Computed values

## hafnium silicate in I41/amd, N_O-P_Si complex, charge -2, atom: N with 1 P at 1.56 Å and 2 Hf at 2.11 to 2.14 Å, part of the defect
PBEsol ΔSCF on r2SCAN geometries results
remark: such values missed their lab check
N 1s core-level shift with respect to N_O in the -1 charge state: 0.23 eV